formula; space group; case; theory; remark; highest zone-center phonon frequency [cm⁻¹]
CaCu4In; F-43m; +1.5% uniaxial strain along [001], other dimensions held; DFT-PBEsol; without LO-TO splitting; 252
Cd4HgSSe4; R3m; +0.8% biaxial strain in the (0001) plane; DFT-PBEsol; without LO-TO splitting; 268
Ti3Cu2; I4/mmm; at 4 GPa; MACE-MPA-0 (machine-learned potential); without LO-TO splitting; 264
LuScN2; Cmmm; -; PET-OMAD-S (machine-learned potential); without LO-TO splitting; 531
GeSi11C2; R3m; -; DFT (r2SCAN); without LO-TO splitting; 738
Ag3Sb; Pmmn; -; DFT (r2SCAN); without LO-TO splitting; 134
ZnAl2ZrN4; Pm; -; DFT-PBEsol; without LO-TO splitting; 742
Ni8Sn; I4/mmm; +3% biaxial strain in the (001) plane; DFT (r2SCAN); without LO-TO splitting; 258
In4Al2As3Sb3; P3m1; -; DFT-PBEsol; without LO-TO splitting; 331
Sn3GeS2Se6; P3m1; -; DFT (LDA); without LO-TO splitting; 323
InGa3As4; Amm2; -; DFT (r2SCAN); without LO-TO splitting; 256
Cs2Sb2OTe3; P1; -; DFT (r2SCAN); without LO-TO splitting; 539
Mg3ZnSeTe3; Cm; +0.75% biaxial strain in the (100) plane; DFT-PBEsol; without LO-TO splitting; 286
CaWS4; I4_1/a; -; PET-MAD-S 1.6 (machine-learned potential); without LO-TO splitting; 471
RhCuGa2; I-4m2; on the lattice of CoCuGa2; DFT-PBEsol; without LO-TO splitting; 264
CdCl2-type MgCl2; -; +1.8% shear strain between [1-100] and [11-20]; PBEsol+D3; without LO-TO splitting; 362